formula; case; method; remark; Ti-Br bond length in the transition state (breaking bond) [Å]; total net Bader charge of the adsorbed species in the TS geometry [e]; ZPE correction to the forward barrier [eV]
decomposition of adsorbed TiBr₄ to adsorbed TiBr₃ and adsorbed Br on silicon-terminated C54 TiSi₂(111) with 10.3 preadsorbed chlorine atoms per square nanometer; surface cell area 1.36 nm²; rev-vdW-DF2; "the layer has a lower arrangement that the search missed; the saddle has no imaginary mode on a rigid slab; the surface itself rearranges; counts from the reactant's rearranged layer; the top may be too high, as its layer is in a higher form than the reactant's; may include a further rebuilding of the surface"; 3.87; -0.04; 0.00